orthorhombic Pca2₁ ZrO2, coherent (nucleation-free) switching via the tetragonal phase, (001) film, -3% biaxial strain; r2SCAN+rVV10; volume per cation site (at the transition state): 32.58 Å³; calculated band gap (at the transition state): 4.63 eV